DFT results

* LaGaGe in P-6m2: GGA-PBEsol mean carrier speed at the Fermi energy 4.485 10⁵ m/s
* B2 MnV: AM05 mean carrier speed at the Fermi energy 4.990 10⁵ m/s
* cubic rhenium trioxide, -1% uniaxial strain along [001]: GGA-PBEsol mean carrier speed at the Fermi energy 8.693 10⁵ m/s, strain energy Es 2.960 meV/atom, axial stress under uniaxial loading (tensile positive) -6.798 GPa
* orthorhombic NbTaAsP in Imm2: GGA-PBEsol (remark: doubtful) mean carrier speed at the Fermi energy 3.215 10⁵ m/s